Q: What does PBEsol give for AlO<sub>6</sub>Sc<sub>3</sub> in #148 (temperature: 300)?
A: The lattice thermal conductivity along the most conductive direction at room temperature from the Boltzmann transport equation with PBEsol is 17.21 W m-1 K-1, the average lattice thermal conductivity of the isotopically pure crystal at room temperature (BTE, PBEsol) is 16.43 W m-1 K-1, the four-phonon scattering fraction for heat-carrying phonons at room temperature (BTE, PBEsol) is 2.5 %, the Λ<sub>50</sub> (PBEsol phonon BTE, 300 K) is 56.6 nm, the lattice thermal conductivity along the a axis at room temperature from the Boltzmann transport equation with the PBEsol functional is 17.21 W m-1 K-1 and the PBEsol phonon thermal conductivity in the b direction at room temperature from Boltzmann transport theory is 17.21 W m-1 K-1.

Task: estimate the HSE06 result for As<sub>2</sub>O<sub>8</sub>Zn<sub>3</sub> in #14.
Answer: heat of formation -1.45 eV/atom

Task: estimate the r2SCAN result for Ca<sub>5</sub>CdO<sub>6</sub> in #12.
Answer: rigidity modulus 75 GPa and Young's modulus 186 GPa

Q: What does AMSET without the carriers' screening of phonons (r2SCAN's bands fitted to HSE06's, with spin-orbit coupling) give for BiAl2S4 in P4/nnc?
A: The relative contribution of polar optical phonons to electron scattering in the pure crystal at 900 K is 98 %, the AMSET n-type PF_best/PF_worst at 900 K and the optimal doping for the best axis is 1.3, the AMSET power factor at 900 K and optimal electron doping along the most favourable axis is 1.2 μW/(cm K²), the AMSET n-type conductivity at 900 K for n = 10¹⁹ cm⁻³ is 1 S/cm and the μ<sub>e</sub> (n = 10¹⁹ cm⁻³, 900 K, AMSET) is 1 cm² V⁻¹ s⁻¹.

Task: estimate the r2SCAN result for ThOs2Ge2 in I4/mmm.
Answer: ratio of the second-largest to the largest principal plasma energy 0.58, solar absorptance α<sub>s</sub> (flat surface) 53 %, visible light transmittance of a film 10 nm thick 31 %, plasmonic quality factor −ε<sub>1</sub>/ε<sub>2</sub> at 633 nm 0.00, optical reflectivity at a wavelength of 633 nm 37 % and polarization contrast in reflectance at 633 nm 12 points

Task: estimate the r2SCAN result for orthopyroxene Ge<sub>2</sub>LiO<sub>6</sub>Sc.
Answer: density 4.12 g/cm3, decomposition energy (negative if stable) 2 meV atom⁻¹ and atomisation energy per atom 5.48 eV/atom

Task: estimate the HSEsol result for Rb<sub>2</sub>Te<sub>2</sub> in #55.
Answer: calculated energy gap 1.60 eV

Task: estimate the r2SCAN result for Hf<sub>3</sub>N<sub>4</sub>Y in #65.
Answer: charge-current spin polarization P<sub>j</sub> (majority spin positive) 0.00 %, smallest principal value of the plasma frequency tensor 6.97 eV, highest Drude plasma frequency along any direction 7.44 eV, bulk resistivity times mean free path, ρ<sub>0λ</sub> 9.5 10⁻¹⁶ Ω m², resistivity × electron MFP, best axis 9.0 10⁻¹⁶ Ω m² and resistivity–mean free path product along the least favorable axis 10.0 10⁻¹⁶ Ω m²

Q: What does r2SCAN, with independent particles give for Ag3Au5 in Cmmm?
A: The film k at 193 nm is 1.20 and the n<sub>film</sub>(193 nm) is 1.37.

Q: What does an optimally tuned hybrid (PBE-based, with a spin-orbit correction) give for CuInS<sub>4</sub>Sn thiospinel in #74?
A: The calculated optimally tuned hybrid-functional separation between the lowest direct gap and the fundamental gap is 0.17 eV.

Q: What does r2SCAN give for Ti2GaN in P63/mmc?
A: The line resistivity at 8 nm linewidth and 300 K (square cross-section, r2SCAN with any spin-orbit coupling correction) is 34.5 micro-ohm cm, the r2SCAN Drude scattering time τ of electrons at room temperature, including any SOC correction is 15.7 fs, the phonon-limited resistivity at 77 K from the Ziman formula (r2SCAN, including any spin-orbit correction) is 2.10 micro-ohm cm, the ω<sub>p</sub> (r2SCAN + SOC correction, if any) is 3.77 eV, the temperature coefficient of resistivity (TCR) due to electron-phonon scattering at room temperature is 0.422 % per K and the r2SCAN electrical resistivity anisotropy ratio (max/min, including any SOC correction) is 1.15.

Q: What does linear response in r2SCAN give for N<sub>7</sub>OTi<sub>8</sub> in #225?
A: The EPC constant λ is 0.66.